DFT results

* Ce3Cr2N6 (I4/mmm): HSE06 theoretical VBM–CBM gap 0.3 eV
* Cs2TlSb (#44): HSE06 theoretical VBM–CBM gap 0.4 eV
* BaIn2P2 (#10): HSE06 theoretical VBM–CBM gap 1.2 eV
* Li2YbTa2O7 (#139): HSE06 theoretical VBM–CBM gap 0.6 eV
* LaBrCl2 (#11): HSE06 theoretical VBM–CBM gap 5.2 eV
* WO(Se2O5)(SeO3) (Cc): HSE06 theoretical VBM–CBM gap 3.6 eV
* ZrFeGa (#74): r²SCAN theoretical VBM–CBM gap 0.0 eV
* C12H24Br2CaN6O7 (#5): HSE06 theoretical VBM–CBM gap 5.7 eV
* NiAlCrO4 (#91): r2SCAN+U theoretical VBM–CBM gap 3.6 eV
* Sr2GdRuO6 (#12): HSE06 theoretical VBM–CBM gap 2.4 eV
* RbK2Tb(PO4)2 (P-3m1): HSE06 (remark: 4f levels left out) theoretical VBM–CBM gap 6.7 eV
* Ca3RhAs2 (#62): r²SCAN theoretical VBM–CBM gap 0.0 eV
* MgSn3 (#139): r²SCAN theoretical VBM–CBM gap 0.0 eV
* CuInW2O8 (C2/c): HSE06 theoretical VBM–CBM gap 1.7 eV
* CaBiGaO5 (#15): HSE06 theoretical VBM–CBM gap 2.7 eV
* MgPdPt4Sb (P4/mmm): r²SCAN theoretical VBM–CBM gap 0.0 eV
* InGa3As4 (P-43m): GW (G₀W₀@r2SCAN) theoretical VBM–CBM gap 1.0 eV [observed: In0.25Ga0.75As (alloy, F-43m): band gap = 1.18 eV (film, strained on GaAs, optical measurement)]
* YSc5Ir6 (#65): r²SCAN theoretical VBM–CBM gap 0.0 eV
* ZnHfF6 (Fm-3m): HSE06 theoretical VBM–CBM gap 8.6 eV
* Ra2PuO2(PO4)2 (#12): r2SCAN+U theoretical VBM–CBM gap 1.9 eV
* NaCaMnH6 (#216): HSE06 theoretical VBM–CBM gap 2.7 eV
* AgPdGaO4 (#74): r²SCAN theoretical VBM–CBM gap 0.4 eV
* HgIn2NpBr6 (#146): HSE06 theoretical VBM–CBM gap 1.5 eV
* Sc6Ge2SiTe3 (#12): HSE06 theoretical VBM–CBM gap 0.0 eV